First-principles data

When Pu(HF2)F2 [Cmcm] is calculated with DFT-r2SCAN, the H–F nearest-neighbor distance is 1.12 angstrom and the Pu–F nearest-neighbor distance is 2.29 angstrom.
We ran DFT-r2SCAN on Nb3Rh3Pd2 [Pmmm] and found that its Nb–Rh nearest-neighbor distance is 2.71 angstrom and its Rh–Pd nearest-neighbor distance is 2.75 angstrom.
When ZrPTe [P4/nmm] is calculated with r2SCAN+rVV10, the P–P nearest-neighbor distance is 2.62 angstrom, the Zr–P nearest-neighbor distance is 2.68 angstrom and the Zr–Te nearest-neighbor distance is 2.99 angstrom.
When SrCaNiWO6 [Pc] is calculated with r2SCAN+U, the W–O nearest-neighbor distance is 1.91 angstrom, the Ni–O nearest-neighbor distance is 2.05 angstrom, the Ca–O nearest-neighbor distance is 2.37 angstrom and the Sr–O nearest-neighbor distance is 2.47 angstrom.
We ran DFT-r2SCAN on Sr2BiTiO6 [R-3] and found that its Ti–O nearest-neighbor distance is 1.97 angstrom, its Bi–O nearest-neighbor distance is 2.21 angstrom and its Sr–O nearest-neighbor distance is 2.51 angstrom.
When SrPtGa2 [Cmcm] is calculated with DFT-r2SCAN, the Pt–Ga nearest-neighbor distance is 2.51 angstrom and the Sr–Ga nearest-neighbor distance is 3.35 angstrom.
We ran r2SCAN+rVV10 on Eu2HI2F [P-4m2] and found that its Eu–F nearest-neighbor distance is 2.47 angstrom, its Eu–H nearest-neighbor distance is 2.47 angstrom and its Eu–I nearest-neighbor distance is 3.34 angstrom.
We ran r2SCAN+rVV10 on CsPb2NpCl8 [P-1] and found that its Pb–Cl nearest-neighbor distance is 2.70 angstrom, its Np–Cl nearest-neighbor distance is 2.72 angstrom and its Cs–Cl nearest-neighbor distance is 3.34 angstrom.
When Ca2Ag2Ga [C2/m] is calculated with DFT-r2SCAN, the Ag–Ga nearest-neighbor distance is 2.61 angstrom and the Ca–Ag nearest-neighbor distance is 3.17 angstrom.
When K2SnCl6 [P21/c] is calculated with r2SCAN+rVV10, the Sn–Cl nearest-neighbor distance is 2.44 angstrom and the K–Cl nearest-neighbor distance is 3.16 angstrom.
When Hf10CuSb5 [I422] is calculated with DFT-r2SCAN, the Cu–Sb nearest-neighbor distance is 2.77 angstrom, the Hf–Hf nearest-neighbor distance is 2.77 angstrom, the Hf–Cu nearest-neighbor distance is 2.86 angstrom and the Hf–Sb nearest-neighbor distance is 2.90 angstrom.
We ran DFT-r2SCAN on Ba2Pd3AgGe4 [P-4m2] and found that its Pd–Ge nearest-neighbor distance is 2.59 angstrom, its Ag–Ge nearest-neighbor distance is 2.63 angstrom and its Ba–Ge nearest-neighbor distance is 3.42 angstrom.
We ran r2SCAN+rVV10 on SrYMnSe4 [P2_1/m] and found that its Mn–Se nearest-neighbor distance is 2.41 angstrom, its Y–Se nearest-neighbor distance is 2.90 angstrom and its Sr–Se nearest-neighbor distance is 3.04 angstrom.
We ran r2SCAN+rVV10 on AgCuZnSnSe4 [I-4] and found that its Cu–Se nearest-neighbor distance is 2.41 angstrom, its Zn–Se nearest-neighbor distance is 2.44 angstrom, its Sn–Se nearest-neighbor distance is 2.58 angstrom and its Ag–Se nearest-neighbor distance is 2.61 angstrom.
We ran DFT-r2SCAN on Pt2Cu3Zn3 [Pmmm] and found that its Cu–Cu nearest-neighbor distance is 2.61 angstrom, its Cu–Zn nearest-neighbor distance is 2.62 angstrom and its Pt–Zn nearest-neighbor distance is 2.63 angstrom.
We ran DFT-r2SCAN on Nb3Ru5 [Cmmm] and found that its Nb–Ru nearest-neighbor distance is 2.58 angstrom and its Ru–Ru nearest-neighbor distance is 2.72 angstrom.
When Sr3TeSe2 [Immm] is calculated with r2SCAN+rVV10, the Sr–Se nearest-neighbor distance is 3.11 angstrom and the Sr–Te nearest-neighbor distance is 3.20 angstrom.
When Hf3Pd4Zn4 [Immm] is calculated with DFT-r2SCAN, the Pd–Zn nearest-neighbor distance is 2.51 angstrom and the Hf–Hf nearest-neighbor distance is 2.89 angstrom.
We ran DFT-r2SCAN on HfZr3P4 [Pm-3m] and found that its Hf–P nearest-neighbor distance is 2.64 angstrom and its Zr–P nearest-neighbor distance is 2.64 angstrom.
We ran DFT-r2SCAN on ZrIrSi [P-62m] and found that its Ir–Si nearest-neighbor distance is 2.48 angstrom and its Zr–Si nearest-neighbor distance is 2.75 angstrom.
We ran r2SCAN+rVV10 on Ta3SI7 [P3m1] and found that its Ta–S nearest-neighbor distance is 2.41 angstrom and its Ta–I nearest-neighbor distance is 2.73 angstrom.
We ran DFT-r2SCAN on LiCdZn2F8 [C2/m] and found that its Zn–F nearest-neighbor distance is 1.92 angstrom, its Li–F nearest-neighbor distance is 2.03 angstrom and its Cd–F nearest-neighbor distance is 2.17 angstrom.
When Fe2NbGe [Fm-3m] is calculated with DFT-r2SCAN, the Fe–Ge nearest-neighbor distance is 2.58 angstrom and the Fe–Nb nearest-neighbor distance is 2.58 angstrom.
When C10H8B2N4F4 [C2/m] is calculated with r2SCAN+rVV10, the C–H nearest-neighbor distance is 1.08 angstrom, the C–N nearest-neighbor distance is 1.32 angstrom and the B–F nearest-neighbor distance is 1.39 angstrom.
We ran DFT-r2SCAN on Mg8Au [I4/mmm] and found that its Mg–Au nearest-neighbor distance is 2.94 angstrom and its Mg–Mg nearest-neighbor distance is 3.02 angstrom.
We ran DFT-r2SCAN on Bi2ZnRhO6 [R3] and found that its Rh–O nearest-neighbor distance is 2.01 angstrom, its Zn–O nearest-neighbor distance is 2.02 angstrom and its Bi–O nearest-neighbor distance is 2.30 angstrom.
When TlMnBr4 [P-1] is calculated with r2SCAN+U+rVV10, the Mn–Br nearest-neighbor distance is 2.48 angstrom and the Tl–Br nearest-neighbor distance is 3.26 angstrom.
When CaNiSiN [P4/nmm] is calculated with DFT-r2SCAN, the Si–N nearest-neighbor distance is 1.69 angstrom, the Ni–Si nearest-neighbor distance is 2.28 angstrom and the Ca–N nearest-neighbor distance is 2.40 angstrom.
We ran r2SCAN+rVV10 on Ac6MgGe2S14 [P3] and found that its Ge–S nearest-neighbor distance is 2.18 angstrom, its Mg–S nearest-neighbor distance is 2.66 angstrom and its Ac–S nearest-neighbor distance is 2.96 angstrom.
We ran r2SCAN+rVV10 on SrCa2LaTe4 [P2/m] and found that its Ca–Te nearest-neighbor distance is 3.16 angstrom, its La–Te nearest-neighbor distance is 3.25 angstrom and its Sr–Te nearest-neighbor distance is 3.28 angstrom.
We ran DFT-r2SCAN on RaMoN3 [C2/m] and found that its N–N nearest-neighbor distance is 1.31 angstrom, its Mo–N nearest-neighbor distance is 1.77 angstrom and its Ra–N nearest-neighbor distance is 2.76 angstrom.
When Nb14WFe [P4/mmm] is calculated with DFT-r2SCAN, the Nb–Fe nearest-neighbor distance is 2.81 angstrom, the Nb–Nb nearest-neighbor distance is 2.81 angstrom and the Nb–W nearest-neighbor distance is 2.81 angstrom.